{"compound": "rhombohedral cesium trichlorogermanate", "system": "-1.5% (0001) biaxial strain", "method": "HSE06@PBE", "calculated band gap [eV]": 2.68}
{"compound": "Cr3MnAs4", "space_group": "P2/m, #10", "method": "PBEsol", "calculated band gap [eV]": 0.00}